At the r²SCAN level, cubic AuGeSc (space group F$\bar{4}$3m) shows a formation enthalpy of -0.78 eV per atom.